According to HSE06 with PBEsol spin-orbit and vibrational shifts, Cu2O grown in a hydrogen ambient (10^0 bar, 520 °C, anion share 1) with Na at a doping level of 10^15 cm⁻³ and given a post-growth anneal at 500 °C (remark: hydrogen from H2 or its compound with the anion, whichever gives it the lower chemical potential) has an acceptor level above the valence band maximum of 0.145 eV.